Computed values

PBEsol gives HgMg4S5 in I-4 (+1.5% uniaxial strain along [110]) a conduction-band effective mass of 0.26 mₑ.
HSE06 gives RbMgCuTe2 in I-4m2 a conduction-band effective mass of 0.19 mₑ.
rMS-RPBEl gives Ba3SrGe2O6 in P-3m1 a conduction-band effective mass of 0.77 mₑ.
MS2 gives Cd6S2SeTe3 in Cm (+2% biaxial strain in the (001) plane, other dimensions held) a conduction-band effective mass of 0.09 mₑ.
PBEsol gives In2TiF6 in C2/m a conduction-band effective mass of 1.40 mₑ.
mBJ gives Ruddlesden-Popper Sr2TiO4 (+0.5% biaxial strain in the (001) plane) (remark: doubtful) a conduction-band effective mass of 0.82 mₑ.
GLLB-SC gives Hf2TiSiO8 in P2/m (at 9 GPa) a conduction-band effective mass of 1.70 mₑ.
LDA predicts that RbSc2TlSe4 in P-6m2 has a conduction-band effective mass of 0.78 mₑ.
PBEsol gives ZrTi2GeO8 in Cm (at 2.5 GPa) a conduction-band effective mass of 1.07 mₑ.
rVV10 predicts that C16H12N8Se2 in P-1 (remark: doubtful) has a conduction-band effective mass of 6.31 mₑ.
MGGAC predicts that InAlPAs in P3m1 (-1.5% uniaxial strain along [1-100]) has a conduction-band effective mass of 0.40 mₑ.
r2SCAN+SOC gives baddeleyite-type TaNO (at 20 GPa) a conduction-band effective mass of 0.73 mₑ.